Crystal, Space group, System, Theory, ħω_min of the three P normal modes (frozen host) [meV], Second-lowest of the three local vibrational mode energies of P (host atoms fixed) [meV], Vibrational quantum hν of P in a rigid host (stiffest of three modes) [meV]
WSi2, I4/mmm, "interstitial P, most stable site, P next to 4 Si and 3 W, host Si displaced off the lattice sites", r²SCAN, 44, 50, 64
NbSi2, P6222, "interstitial P, most stable site, P next to 4 Si and 4 Nb", r²SCAN, 41, 46, 48